Calculated properties

Compound & Symmetry & Case & Method & Remark & Result \\
\hline
Co2AgAl & P-6m2 & (11-20) surface, 5.3 Å film & PBEsol+DMFT & - & largest screened d-shell local moment in the paramagnetic phase 1.362 μ_B; largest unscreened (instantaneous) d-shell local moment 1.738 μ_B; ratio of the quasiparticle effective mass to the band mass 4.424 \\
tetragonal AgCu2 intermetallic & I4/mmm, no. 139 & - & DFT-PBEsol & - & formation energy 0.08 eV/atom \\
rhombohedral HgRhF6 (mercury rhodium fluoride) & R-3, no. 148 & neutral vacant Hg site, 32-atom cell, from the pure elements & DFT-PBEsol & - & ΔEf 2.34 eV \\
cubic MnCoSb (manganese cobalt antimonide) & Fm-3m, no. 225 & - & r2SCAN+rVV10 & - & DOS within ~0.4 eV of EF 0.404 states/eV per atom; DOS spin polarization near EF 21.25 %; maximum local spin moment 4.053 μ_B \\
monoclinic ordered Ta0.75Nb0.25P & Cm, no. 8 & - & PET-OMAD-S (machine-learned potential) & - & isotropic shear modulus μ (Hill approximation) 103.5 GPa; Hill Young's modulus EH 256.9 GPa; maximum zone-centre vibrational frequency of the computational cell 424.8 cm^-1; mixing enthalpy with respect to Cmcm TaP and Cmcm NbP -0.572 meV per atom; polycrystalline Poisson's ratio ν (Hill average) 0.241; longitudinal sound speed in the polycrystalline material 5.367 km s⁻¹ \\
monoclinic Li2TaO3 (lithium tantalum oxide) & C2/m, no. 12 & (010) surface, 13.2 Å film & LAK & - & ionization potential (IP) 3.73 eV \\
Ga2Al4AsSb5 & C2 & neutral Sb vacancy (site 1 of 5), 36-atom cell, from the pure elements & AM05 & doubtful: it includes the strain energy of another functional's geometry & ΔEf 3.10 eV \\
LaSn & Cmcm & (001) surface, 11.0 Å film & DFT-r2SCAN & - & DOS within ~0.2 eV of EF 0.798 states/eV per atom \\